DFT results

1. cubic RhMo3 (space group Pm-3n, no. 223): PBEsol D(E) averaged from about 0.4 eV below to about 0.4 eV above EF 1.159 states/eV per atom
2. tetragonal NiCo4Fe5 (space group P4/m, no. 83): SevenNet-0 (machine-learned potential) (remark: doubtful: it relaxed to a cell whose proportions differ from the given one's by over 8%) atomic volume 11.5 Å3/atom